Simulation summary

At the r2SCAN meta-GGA level, Al in an interstitial position in TiIrO4 [Cmmm] shows a binding energy of one added Al atom of 3.80 eV, a voltage for one added Al atom of 1.27 V, a volume that one added Al atom takes up of 8.9 Å³ and a change of the cell's net moment with one Al atom added of 2.34 μB. At the r2SCAN meta-GGA level, interstitial Al in MgRu2O6 [P42/mnm] (remark: may include the filling of a band) shows a binding energy of one added Al atom of 5.63 eV and a voltage for one added Al atom of 1.88 V. At the r2SCAN meta-GGA level, Al in an interstitial position in Hf5ZrC4 [C2/m] shows a binding energy of one added Al atom of -2.46 eV, a voltage for one added Al atom of -0.82 V, a volume that one added Al atom takes up of 18.0 Å³ and a change of the cell's net moment with one Al atom added of 0.00 μB. At the r2SCAN+rVV10 level, Al in an interstitial position in Hg2CdTe3 [Cc] (remark: with the framework broken) shows a binding energy of one added Al atom of -1.11 eV. According to r2SCAN meta-GGA, Al in an interstitial position in V3Ga2C [P4_132] has a binding energy of one added Al atom of -5.93 eV, a voltage for one added Al atom of -1.98 V, a volume that one added Al atom takes up of 21.6 Å³ and a change of the cell's net moment with one Al atom added of 0.00 μB. At the r2SCAN meta-GGA level, interstitial Al in Pt3Si [C2/m] (remark: with the framework broken) shows a binding energy of one added Al atom of -0.60 eV. According to r2SCAN meta-GGA, interstitial Al in CaGd4O7 [P-1] (remark: with the framework broken) has a binding energy of one added Al atom of -3.67 eV. According to r2SCAN meta-GGA, Al in an interstitial position in Ti3ZnN [Cmcm] (remark: with one Zn atom pushed out of its site, with the framework broken) has a binding energy of one added Al atom of -2.21 eV. According to r2SCAN meta-GGA, Al in an interstitial position in Fe4Pt [I4/m] (remark: with the framework broken) has a binding energy of one added Al atom of -3.73 eV. According to r2SCAN meta-GGA, Al in an interstitial position in β-Ta3Ge has a binding energy of one added Al atom of -3.35 eV, a voltage for one added Al atom of -1.12 V, a volume that one added Al atom takes up of 18.0 Å³ and a change of the cell's net moment with one Al atom added of 0.00 μB. At the r2SCAN meta-GGA level, interstitial Al in YZr5N4 [C2/m] shows a binding energy of one added Al atom of -2.28 eV, a voltage for one added Al atom of -0.76 V, a volume that one added Al atom takes up of 18.0 Å³ and a change of the cell's net moment with one Al atom added of 0.00 μB. At the r2SCAN meta-GGA level, Al in an interstitial position in Zr6C3O2 [C2/m] shows a binding energy of one added Al atom of -3.56 eV, a voltage for one added Al atom of -1.19 V, a volume that one added Al atom takes up of 17.2 Å³ and a change of the cell's net moment with one Al atom added of 0.00 μB.